Computed values

compound  space group  functional  result
orthorhombic IrBi₂CaO₈  Cmmm  r2SCAN  resistivity times mean free path along worst axis 189 ×10⁻¹⁶ Ω m²
orthorhombic Zn₆Au₅  Immm  r2SCAN  resistivity times mean free path along worst axis 11.9 ×10⁻¹⁶ Ω m²
Zr2Ni2Sn  Cmmm  r2SCAN  resistivity times mean free path along worst axis 30.7 ×10⁻¹⁶ Ω m²
Y2AgAu3  P-3m1  r2SCAN  resistivity times mean free path along worst axis 20.1 ×10⁻¹⁶ Ω m²
hexagonal Al₃CoW₉C₃  P6₃/mmc  r2SCAN  resistivity times mean free path along worst axis 21.0 ×10⁻¹⁶ Ω m²
tetragonal ordered Cs₀.₅Rb₀.₅Po₂  P4/mmm  r2SCAN+rVV10  resistivity times mean free path along worst axis 652 ×10⁻¹⁶ Ω m²
tetragonal Au₈Cu₄Y  I4/mmm  r2SCAN  resistivity times mean free path along worst axis 17.9 ×10⁻¹⁶ Ω m²
rhombohedral NiAsO₂  R3̄m  r2SCAN+U  resistivity times mean free path along worst axis 21.8 ×10⁻¹⁶ Ω m²; spin polarisation of current -17 %
tetragonal GaZn₂BaP  I4mm  r2SCAN  resistivity times mean free path along worst axis 57.1 ×10⁻¹⁶ Ω m²
monoclinic RuCoSb₆  C2/m  r2SCAN  resistivity times mean free path along worst axis 42.4 ×10⁻¹⁶ Ω m²
YPd6Au2  P42/mnm  r2SCAN  resistivity times mean free path along worst axis 22.7 ×10⁻¹⁶ Ω m²
monoclinic NiCa₂Si₂  C2/m  r2SCAN  resistivity times mean free path along worst axis 37.1 ×10⁻¹⁶ Ω m²
CaAg2  P6/mmm  r2SCAN  resistivity times mean free path along worst axis 19.0 ×10⁻¹⁶ Ω m²
orthorhombic Pd₃IrGe₂  Ibam  r2SCAN  resistivity times mean free path along worst axis 17.6 ×10⁻¹⁶ Ω m²
TiFeSi  P-62m  r2SCAN  resistivity times mean free path along worst axis 38.5 ×10⁻¹⁶ Ω m²
orthorhombic Fe₅CrTi₆  Immm  r2SCAN  resistivity times mean free path along worst axis 14.7 ×10⁻¹⁶ Ω m²; spin polarisation of current 29 %
tetragonal GaIrLaN  P4/nmm  r2SCAN  resistivity times mean free path along worst axis 42.9 ×10⁻¹⁶ Ω m²
triclinic Zn₂Cu₆Ge  P1̄  r2SCAN  resistivity times mean free path along worst axis 10.9 ×10⁻¹⁶ Ω m²
rhombohedral Ga₁₂Pt₆Ca  R3̄m  r2SCAN  resistivity times mean free path along worst axis 51.1 ×10⁻¹⁶ Ω m²
orthorhombic Al₆GaRu₅  Immm  r2SCAN  resistivity times mean free path along worst axis 41.4 ×10⁻¹⁶ Ω m²
tetragonal Au₃La₄Sb₈  P4̄m2  r2SCAN+rVV10  resistivity times mean free path along worst axis 200 ×10⁻¹⁶ Ω m²
Mo2FeGaN  P4/mmm  r2SCAN  resistivity times mean free path along worst axis 20.6 ×10⁻¹⁶ Ω m²; spin polarisation of current 9 %
monoclinic MnCoS₄  P2₁/c  r2SCAN  resistivity times mean free path along worst axis 113 ×10⁻¹⁶ Ω m²; spin polarisation of current 100 %
monoclinic Ga₃Pd₂Mg₄  C2/m  r2SCAN  resistivity times mean free path along worst axis 20.9 ×10⁻¹⁶ Ω m²
monoclinic Ta₂TiSe₆  C2/m  r2SCAN+rVV10  resistivity times mean free path along worst axis 176 ×10⁻¹⁶ Ω m²
orthorhombic ZnTi₅  Cmmm  r2SCAN  resistivity times mean free path along worst axis 32.2 ×10⁻¹⁶ Ω m²
orthorhombic BiSc₇P₅  Cmcm  r2SCAN  resistivity times mean free path along worst axis 130 ×10⁻¹⁶ Ω m²
hexagonal Ni₆LaSi₄  P6̄m2  r2SCAN  resistivity times mean free path along worst axis 20.7 ×10⁻¹⁶ Ω m²
hexagonal GaMnDy  P6̄2m  r2SCAN  resistivity times mean free path along worst axis 172 ×10⁻¹⁶ Ω m²
tetragonal FeMo₄V₅  P4/mmm  r2SCAN  resistivity times mean free path along worst axis 27.2 ×10⁻¹⁶ Ω m²
Pd5AgSi  P4/mmm  r2SCAN  resistivity times mean free path along worst axis 16.4 ×10⁻¹⁶ Ω m²
hexagonal GdSi₂  P6/mmm  r2SCAN  resistivity times mean free path along worst axis 29.1 ×10⁻¹⁶ Ω m²